Simulation summary

formula; symmetry; case; functional; lowest optical phonon at the zone centre (negative if imaginary) [cm⁻¹]
HgO; P3221; +2.4% uniaxial strain along [0001]; rVV10; 35.33
InGaS2Se; Cm; +2.25% isotropic strain within the (001) plane; PBEsol; 27.38
Bi2S2Te; C2/m; uniaxial strain ε = +1.5% along [100]; HSE06+D3(BJ); 47.67
SrInAlGe2; P3m1; -; r2SCAN; 62.14
MgHfN2; P3m1; -; PBEsol; 141.3
tungsten oxytribromide; C2/m; uniaxial strain ε = -1% along [100]; r2SCAN+rVV10; 35.81
TiRhCu; C2/c; +4.5% isotropic strain within the (010) plane; HSE06; 35.39
PdCuAsSe; P4/nmm; -; MACE-MPA-0 (machine-learned potential); -47.83
Ga3Al2As4Sb; R3m; -; r2SCAN; 40.89
Ti2W; I4/mmm; +1.5% biaxial strain in the (001) plane; HSE06; 132.4
Sc3Cu2; I4/mmm; at p = 4 GPa; HSE06; 124.1
laitakarite (Bi4Se3); R-3m; +3% isotropic strain within the (0001) plane; LDA; 29.12